a freestanding (111)-oriented ZrO2 thin film 5 cation layers thick, cut from the ferroelectric orthorhombic Pca2_1 phase (polar along c, added F⁻/H⁺ ion pairs at 1 per 46 Å² cell, anion on the positive face and cation on the negative) was studied in one-shot HSE06 on r2SCAN+rVV10 orbitals and geometries (remark: not checked against measurements; sensitive to the arrangement of H; the k-mesh can miss a band edge), where its ionization potential of the positively poled surface equals 8.16 eV, its ionisation energy at the polarisation's negative face equals 7.03 eV, its depth of the conduction band minimum below the vacuum level of the positive polar face equals 2.67 eV, its electron affinity of the negative polar surface equals 1.54 eV and its theoretical energy gap (counting any surface states) equals 5.5 eV.

a freestanding (001)-oriented Hf0.5Zr0.5O2 thin film 6 cation layers thick, cut from the ferroelectric orthorhombic Pca2_1 phase (polar direction c, Hf/Zr/Hf/Zr plane sequence, 1×2 slab cell, O²⁻ addition (positive face) and removal (negative face), 1 of each per 53 Å² cell) was studied in one-shot HSE06 on r2SCAN+rVV10 orbitals and geometries (remark: this method missed its lab check; it may have no barrier to the lower form; only metastable; the k-mesh can miss a band edge), where its ionization energy (IE) from the bulk VBM at the face with positive polarization charge equals 8.27 eV and its bulk-referenced ionization potential of the negatively polarized surface equals 8.90 eV.